Within r2SCAN+rVV10 shifted to the HSE06 gap, BiGaCl4 [C2/c] is found to have an optical absorption edge at 1 μm⁻¹ (direct transitions only) of 3.69 eV, a calculated absorption edge offset above E_g of 0.19 eV, an optical absorption edge at 10 μm⁻¹ (direct transitions only) of 3.94 eV, a direct optical absorption coefficient α at λ = 589 nm of 0.00 per μm and an ideal solar cell efficiency for a 0.5 μm thick absorber with direct absorption only of 0.6 %.
Within r2SCAN+rVV10 shifted to the HSE06 gap, C6H9BrN2O6P2 [P-1] is found to have an optical absorption edge at 1 μm⁻¹ (direct transitions only) of 3.75 eV, a calculated absorption edge offset above E_g of 0.04 eV, an optical absorption edge at 10 μm⁻¹ (direct transitions only) of 3.79 eV, a direct optical absorption coefficient α at λ = 589 nm of 0.00 per μm and an ideal solar cell efficiency for a 0.5 μm thick absorber with direct absorption only of 0.4 %.
Within r²SCAN, Sr3Mg7Pt4 [C2/m] is found to have an optical reflectivity R at 450 nm of 55 %, an optical reflectivity R at 550 nm of 66 %, an optical reflectivity R at 633 nm of 67 % and an optical reflectivity R at 650 nm of 67 %.
rhombohedral K6SnF12 [R-3, rhombohedral] was studied in r²SCAN, where its net magnetization equals 0.064 T and its spin polarization of the density of states at the Fermi level equals -100 %.
Within r²SCAN, tetragonal Ni2IrGa [P4/mmm, tetragonal] is found to have a Bader partial charge averaged over Ni sites of 0.06 e, a Bader partial charge averaged over Ir sites of -0.80 e and a Bader partial charge averaged over Ga sites of 0.68 e.
triclinic AlPSe3S [P1, triclinic] was studied in r2SCAN+rVV10 shifted to the HSE06 gap, where its refractive index extrapolated to infinite wavelength equals 2.45, its high-frequency relative permittivity equals 5.99, its optical constant n at 589 nm equals 2.59, its birefringence in the long-wavelength limit equals 0.090, its refractive-index anisotropy at 589 nm equals 0.097 and its optical absorption edge at 1 μm⁻¹ (direct transitions only) equals 3.05 eV.
tetragonal LiCr2PaO8 [I-4m2, tetragonal] was studied in r²SCAN, where its separation of the two highest valence bands in the VBM spin channel equals 0.00 eV.
Within r²SCAN, tetragonal Ta5GaGe2 [I4/mcm, tetragonal] is found to have a worst-axis ρ_0λ of 41.8 ×10⁻¹⁶ Ω m².